First-principles data

Ni4GaAl3 (P4/mmm), In substituting for Al (site 1 of 2), 8.33% In
functional: DFT (PBEsol)
DOS within ~0.4 eV of E$_{F}$: 0.436 states/eV per atom

YScN$_{2}$ (C2/m, no. 12), (010)-oriented surface, 8.3 Å film
functional: DFT (PBEsol)
surface energy: 2.53 J m⁻²

ordered Cd$_{0.5}$Mg$_{0.125}$Zn$_{0.375}$Se$_{0.375}$Te$_{0.625}$ (Pm, no. 6)
functional: PET-OMat-S (machine-learned potential)
polycrystalline shear wave velocity: 1.804 km s⁻¹
Debye characteristic temperature from elastic data: 191.6 K

ordered Zr$_{1.5}$Hf$_{0.5}$CrN$_{3}$ (P$\bar{6}$2m, no. 189)
functional: MACE-MPA-0 (machine-learned potential)
average volume per atom: 11.0 Å³/atom

TiWAl$_{6}$ (C2/m, no. 12), (010)-oriented surface, 9.5 Å film
functional: DFT (PBE)
surface energy: 1.81 J m⁻²

Bi2Sb2S3Te3, Pb substituting for Sb (site 1 of 2) in a sheet, 1 in 4
functional: DFT (PBE)
computed widest band gap in the vicinity of the Fermi level: 0.657 eV
computed HOMO-LUMO gap: 0.000 eV

Ga$_{4}$AsN$_{3}$ (P$\bar{4}$3m, no. 215)
functional: DFT (PBEsol)
VRH shear modulus G: 72.55 GPa
Young's modulus E in the Hill approximation: 184.9 GPa
E$_{mix}$ (ref. GaAs and GaN, both F$\bar{4}$3m): 290.8 meV atom⁻¹
ν$_{VRH}$: 0.274
Vickers hardness H$_{V}$ from an empirical formula: 10.96 GPa
longitudinal acoustic velocity (polycrystalline average): 6.264 km s⁻¹

Si3CGe2 (I-4m2), Al substituting for Si (next to 4 Ge), 16.7% Al
functional: DFT (PBEsol)
remark: doubtful
DOS within ~0.4 eV of E$_{F}$: 0.218 states/eV per atom

Ge$_{2}$CO$_{2}$ (I$\bar{4}$m2, no. 119), two-dimensional crystal, 3 layers
functional: HSE06@PBE
computed minimum direct band gap: 2.846 eV

PtZnGa$_{8}$ (C222, no. 21), (010)-oriented surface, 5.8 Å film
functional: DFT (PBE)
DOS within ~0.2 eV of E$_{F}$: 0.383 states/eV per atom

SrNi2Ge2 (I4/mmm), (101) surface, 11.5 Å film
functional: DFT (PBE)
DOS within ~0.2 eV of E$_{F}$: 0.665 states/eV per atom

ordered ZnS$_{0.8}$Te$_{0.2}$ (I$\bar{4}$m2, no. 119)
functional: DFT (LDA)
remark: doubtful: it includes the strain energy of another functional's geometry
formation enthalpy: -0.79 eV/atom